Calculations on KBrO3 (R3m) with r²SCAN yield a maximum zone-center phonon frequency without the nonanalytic correction of 800 cm-1, a wavenumber of the most intense Raman band in the 700–1400 cm⁻¹ region of 800 cm-1, a Raman scattering efficiency of the strongest peak in the 700–1400 cm⁻¹ range of 418.7 10⁻⁹ per cm and steradian, a total Raman dS/dΩ (non-LO modes, 700–1400 cm⁻¹) of 713.0 10⁻⁹ per cm and steradian and a peak area of the strongest Raman mode in the 700–1400 cm⁻¹ region normalized to the area of the entire spectrum of 48 %.
With r²SCAN, we obtain for TaPbSbO6 (P312) a maximum zone-center phonon frequency without the nonanalytic correction of 731 cm-1, a wavenumber of the most intense Raman band in the 700–1400 cm⁻¹ region of 731 cm-1, a Raman scattering efficiency of the strongest peak in the 700–1400 cm⁻¹ range of 15.9 10⁻⁹ per cm and steradian, a total Raman dS/dΩ (non-LO modes, 700–1400 cm⁻¹) of 15.9 10⁻⁹ per cm and steradian and a peak area of the strongest Raman mode in the 700–1400 cm⁻¹ region normalized to the area of the entire spectrum of 1 %.
Calculations on InRbH4 (I4_1/a) (window: 1500 3000) with PBEsol yield a maximum zone-center phonon frequency without the nonanalytic correction of 1665 cm-1.
Calculations on Ag3Cu2Y (P6/mmm) with r²SCAN yield a maximum zone-center phonon frequency without the nonanalytic correction of 249 cm-1, a lowest optic-mode frequency ω_opt,min of 17 cm-1 and a ν(Y) for oscillation in unison with its own images of 77 cm-1.
Calculations on ordered CsMg0.5Cd0.5Cl3 (P-3m1) with r²SCAN+rVV10 yield a maximum zone-center phonon frequency without the nonanalytic correction of 319 cm-1, a wavenumber of the most intense Raman band in the 120–400 cm⁻¹ region of 257 cm-1, a Raman scattering efficiency of the strongest peak in the 120–400 cm⁻¹ range of 92.0 10⁻⁹ per cm and steradian, a total Raman dS/dΩ (non-LO modes, 120–400 cm⁻¹) of 128.3 10⁻⁹ per cm and steradian and a peak area of the strongest Raman mode in the 120–400 cm⁻¹ region normalized to the area of the entire spectrum of 57 %.
Calculations on Au5Sr (P6/mmm) with r²SCAN yield a maximum zone-center phonon frequency without the nonanalytic correction of 171 cm-1, a lowest optic-mode frequency ω_opt,min of 42 cm-1 and a ν(Sr) for oscillation in unison with its own images of 87 cm-1.
Calculations on α-SeO2 with r²SCAN yield a maximum zone-center phonon frequency without the nonanalytic correction of 944 cm-1, a wavenumber of the most intense Raman band in the 120–400 cm⁻¹ region of 246 cm-1, a Raman scattering efficiency of the strongest peak in the 120–400 cm⁻¹ range of 455.2 10⁻⁹ per cm and steradian, a total Raman dS/dΩ (non-LO modes, 120–400 cm⁻¹) of 1163.2 10⁻⁹ per cm and steradian and a peak area of the strongest Raman mode in the 120–400 cm⁻¹ region normalized to the area of the entire spectrum of 16 %.
Calculations on Li2LuGa (Fm-3m) with r²SCAN yield a maximum zone-center phonon frequency without the nonanalytic correction of 392 cm-1, a lowest optic-mode frequency ω_opt,min of 112 cm-1 and a ν(Lu) for oscillation in unison with its own images of 95 cm-1.
With r²SCAN, we obtain for TiLi2K2Se4 (P2/c) a maximum zone-center phonon frequency without the nonanalytic correction of 402 cm-1, a ν (strongest Raman line) of 222 cm-1, a differential Raman cross-section per unit volume of the most intense peak above 50 cm⁻¹ of 713.9 10⁻⁹ per cm and steradian, a differential Raman cross-section per unit volume summed over all non-LO lines above 50 cm⁻¹ of 1736.8 10⁻⁹ per cm and steradian and a contribution of the strongest Raman mode to the total peak area above 50 cm⁻¹ (without longitudinal optical modes) of 41 %.
With r²SCAN, we obtain for TiYO3Cl (P4/nmm) a maximum zone-center phonon frequency without the nonanalytic correction of 1042 cm-1.
Calculations on PaNaO3 (R-3) with r²SCAN yield a maximum zone-center phonon frequency without the nonanalytic correction of 668 cm-1, a wavenumber of the most intense Raman band in the 120–400 cm⁻¹ region of 309 cm-1, a Raman scattering efficiency of the strongest peak in the 120–400 cm⁻¹ range of 194.2 10⁻⁹ per cm and steradian, a total Raman dS/dΩ (non-LO modes, 120–400 cm⁻¹) of 247.2 10⁻⁹ per cm and steradian and a peak area of the strongest Raman mode in the 120–400 cm⁻¹ region normalized to the area of the entire spectrum of 46 %.
With r²SCAN, we obtain for Pd3KP4 (P6/mmm) a maximum zone-center phonon frequency without the nonanalytic correction of 554 cm-1, a lowest optic-mode frequency ω_opt,min of 43 cm-1 and a ν(K) for oscillation in unison with its own images of 52 cm-1.
Calculations on TlAsF6 (R-3) with r²SCAN+rVV10 yield a maximum zone-center phonon frequency without the nonanalytic correction of 667 cm-1, a wavenumber of the most intense Raman band in the 120–400 cm⁻¹ region of 363 cm-1, a Raman scattering efficiency of the strongest peak in the 120–400 cm⁻¹ range of 15.3 10⁻⁹ per cm and steradian, a total Raman dS/dΩ (non-LO modes, 120–400 cm⁻¹) of 29.5 10⁻⁹ per cm and steradian and a peak area of the strongest Raman mode in the 120–400 cm⁻¹ region normalized to the area of the entire spectrum of 7 %.
Calculations on Ti2CdBaO6 (R3) with r²SCAN yield a maximum zone-center phonon frequency without the nonanalytic correction of 790 cm-1, a wavenumber of the most intense Raman band in the 120–400 cm⁻¹ region of 301 cm-1, a Raman scattering efficiency of the strongest peak in the 120–400 cm⁻¹ range of 1785.9 10⁻⁹ per cm and steradian, a total Raman dS/dΩ (non-LO modes, 120–400 cm⁻¹) of 4856.2 10⁻⁹ per cm and steradian and a Raman peak area ratio A(strongest, 120–400 cm⁻¹)/A(total above 50 cm⁻¹) for non-LO modes of 27 %.
With r²SCAN, we obtain for Bi2YLi3 (P-3m1) a maximum zone-center phonon frequency without the nonanalytic correction of 370 cm-1.
Calculations on Ta4ZrH5 (Cccm) with r²SCAN yield a maximum zone-center phonon frequency without the nonanalytic correction of 1495 cm-1, a lowest optic-mode frequency ω_opt,min of 67 cm-1 and a ν(H) for oscillation in unison with its own images of 1327 cm-1.
With r²SCAN, we obtain for TaLiO3 (Pnna) a maximum zone-center phonon frequency without the nonanalytic correction of 860 cm-1, a Raman scattering efficiency of the strongest peak in the 120–400 cm⁻¹ range of 52.9 10⁻⁹ per cm and steradian, a total Raman dS/dΩ (non-LO modes, 120–400 cm⁻¹) of 250.1 10⁻⁹ per cm and steradian and a peak area of the strongest Raman mode in the 120–400 cm⁻¹ region normalized to the area of the entire spectrum of 7 %.
With r²SCAN+rVV10, we obtain for vacancy-ordered double perovskite ZrCs2Cl6 a maximum zone-center phonon frequency without the nonanalytic correction of 323 cm-1, a wavenumber of the most intense Raman band in the 120–400 cm⁻¹ region of 162 cm-1, a Raman scattering efficiency of the strongest peak in the 120–400 cm⁻¹ range of 271.0 10⁻⁹ per cm and steradian, a total Raman dS/dΩ (non-LO modes, 120–400 cm⁻¹) of 419.6 10⁻⁹ per cm and steradian and a peak area of the strongest Raman mode in the 120–400 cm⁻¹ region normalized to the area of the entire spectrum of 61 %.
With r²SCAN+rVV10, we obtain for ordered BaBr0.5Cl1.5 (Pn-3m) a maximum zone-center phonon frequency without the nonanalytic correction of 177 cm-1, a wavenumber of the most intense Raman band in the 120–400 cm⁻¹ region of 152 cm-1, a Raman scattering efficiency of the strongest peak in the 120–400 cm⁻¹ range of 136.4 10⁻⁹ per cm and steradian, a total Raman dS/dΩ (non-LO modes, 120–400 cm⁻¹) of 148.0 10⁻⁹ per cm and steradian and a peak area of the strongest Raman mode in the 120–400 cm⁻¹ region normalized to the area of the entire spectrum of 86 %.
With r²SCAN, we obtain for Pd3BaAs2 (P6/mmm) a maximum zone-center phonon frequency without the nonanalytic correction of 168 cm-1, a lowest optic-mode frequency ω_opt,min of 53 cm-1 and a ν(Ba) for oscillation in unison with its own images of 74 cm-1.
With r²SCAN, we obtain for Cr2ZrH4 (I4_1/a) a maximum zone-center phonon frequency without the nonanalytic correction of 1386 cm-1, a lowest optic-mode frequency ω_opt,min of 125 cm-1 and a ν(H) for oscillation in unison with its own images of 1098 cm-1.
With r²SCAN, we obtain for Al2TiSi (I4/mmm) a maximum zone-center phonon frequency without the nonanalytic correction of 396 cm-1, a lowest optic-mode frequency ω_opt,min of 198 cm-1 and an rms vibrational wavenumber of 267 cm-1.
Calculations on OsLi4H6 (R-3c) with r²SCAN yield a maximum zone-center phonon frequency without the nonanalytic correction of 1949 cm-1, a lowest optic-mode frequency ω_opt,min of 122 cm-1 and a ν(H) for oscillation in unison with its own images of 1181 cm-1.
With r²SCAN, we obtain for CaZrO3 (R3c) a maximum zone-center phonon frequency without the nonanalytic correction of 769 cm-1, a wavenumber of the most intense Raman band in the 120–400 cm⁻¹ region of 217 cm-1, a Raman scattering efficiency of the strongest peak in the 120–400 cm⁻¹ range of 68.6 10⁻⁹ per cm and steradian, a total Raman dS/dΩ (non-LO modes, 120–400 cm⁻¹) of 246.1 10⁻⁹ per cm and steradian and a peak area of the strongest Raman mode in the 120–400 cm⁻¹ region normalized to the area of the entire spectrum of 16 %.